First-principles data

Within DFT (LDA), Nb2AlC MAX phase in No. 194 is found to have a density of states within about 0.2 eV of the Fermi level of 0.398 states/eV per atom.
D022-TiGa3 in I4/mmm was studied in PBE+SOC, where its density of states within about 0.2 eV of the Fermi level equals 0.377 states/eV per atom and its mean Fermi velocity equals 5.377 10⁵ m/s.